DFT results

| compound | symmetry | method | magnetic moment [μ_B/atom] |
|---|---|---|---|
| tetragonal TiSnSi | P4/nmm, No. 129 | r²SCAN | 0.0 |